DFT results

r2SCAN on HSE06 geometries predicts that the S_{O}–V_{O} pair in monoclinic hafnium(IV) oxide in P21/c (charge +1, spin 1/2, on the O site with 3 Hf at a mean 2.08 Å and the O site with 3 Hf at a mean 2.08 Å, about C1 symmetry, nucleus: Hf with 5 O at 2.07 to 2.16 Å and 1 S at 2.37 Å, 3.56 Å from the atom with the most spin) has a Voronoi spin population of the atom of 0.119 electrons.